First-principles data

crystal; space group; case; functional; remark; result
BaK3SbTe; P-6m2; -; r2SCAN+rVV10; -; "percentage of the positive CTE contribution offset by negative-Grüneisen modes at room temperature (r2SCAN) 0.0 %; adiabatic compression heating coefficient at room temperature calculated with r²SCAN including dispersion 26.3 K/GPa"
AuKSe; Cmcm; -; r2SCAN+rVV10; without LO-TO splitting; highest optical phonon frequency at Γ 235 cm-1
CsAsO3; Cmc21; -; DFT-r2SCAN; -; atomic volume 21.8 Å3/atom
LiNSr; P4/nmm; gap: HSE06, wavelength: 589, thickness: 500; r2SCAN+rVV10; -; calculated Kane energy at the minimum direct band gap 1.81 eV
K2UZrO6; Fm-3m; -; DFT-PBEsol; -; εs 26.6
Rb6HgS4; P63mc; -; r2SCAN+rVV10; -; εs 7.5
PbS19Sn2Zn19; P3m1; wavelength: 555, thickness: 200; DFT-r2SCAN; -; "CIE b* -4; chroma C* 5; fraction of incident solar radiation absorbed by a flat surface 77 %; visible light transmittance of a film 200 nm thick 10 %; photon-energy span of the hyperbolic band 0.48 eV; variation of reflectance R with polarisation at 555 nm 13 points"
La2PbS4; I-42d; -; DFT-r2SCAN; -; ΔHf -1.97 eV atom⁻¹
PtTc2; R-3m; -; DFT-PBE; -; atomic volume 14.8 Å3/atom
Ba2Pd; R-3m; -; DFT-r2SCAN; -; "crystal density 4.55 g/cm³; E_compound − E_competing phases -21 meV/atom; cohesive energy of the solid 3.18 eV atom⁻¹; DOS at EF 0.47 per eV per atom"
BHgN; Pma2; -; r2SCAN+rVV10; -; ΔHf -0.88 eV atom⁻¹
SrSn2As2; R-3m; wavelength: 633, thickness: 10; DFT-PBE; -; "optical reflectance for 633 nm light 48 %; plasmonic FOM (−Re ε/Im ε) at 633 nm 0.00; L* 77; color coordinate a* -2; CIE b* -7; chroma C* 7"
As2OsRh; Pmn2_1; -; anisotropic Eliashberg theory in r2SCAN; -; anisotropic Eliashberg Tc (r2SCAN) 2.3 K
BaCuLuSe3; Cmcm; -; DFT-PBE; -; me* 0.56 m0
cesium metaniobate; P2_1/c; -; r2SCAN with independent particles and HSE06's gap; -; α at λ = 589 nm 0.00 per μm
BaINSr; R-3m; -; r2SCAN+rVV10; -; atomic volume 28.8 Å3/atom
C4K3N4O2Re; P-1; -; r2SCAN+rVV10; -; net spin moment 0.00 μ_B/atom
F2H12Mg7; Cm; -; DFT-HSE06; -; net spin moment 0.00 μ_B/atom
NaO2Ta; R3m; -; DFT-r2SCAN; -; atomic volume 10.9 Å3/atom
Ac2CdO4; P4_2/nmc; -; DFT-r2SCAN; -; atomic volume 17.3 Å3/atom
Cd2Na3Pb2Tb; Fmm2; -; a learned potential, quasi-harmonic to first order, on a structure that the potential relaxed and DFT didn't; -; "direction-averaged linear CTE at room temperature (MLIP) 24.9 ×10⁻⁶ K⁻¹; MLIP-predicted mode-averaged Gruneisen parameter at room temperature 1.66; thermal pressure coefficient at room temperature from a machine-learning potential 2.61 MPa/K; linear thermal expansion coefficient along the a axis at room temperature from a machine-learning potential 26.2 ×10⁻⁶ K⁻¹; MLIP-predicted axial thermal expansion coefficient αb at room temperature 28.7 ×10⁻⁶ K⁻¹; axial thermal expansivity (1/c)(dc/dT) at room temperature from an ML potential 19.8 ×10⁻⁶ K⁻¹"
AuZr; Pm-3m; -; DFT-PBEsol; -; "crystal density 12.35 g/cm³; DOS at EF 1.34 per eV per atom"
Ta2Te; P4/nmm; -; r2SCAN+rVV10; -; layer exfoliation energy 32.3 meV Å⁻²
HfMg6O8; Fm-3m; -; DFT-r2SCAN; without LO-TO splitting; highest optical phonon frequency at Γ 698 cm-1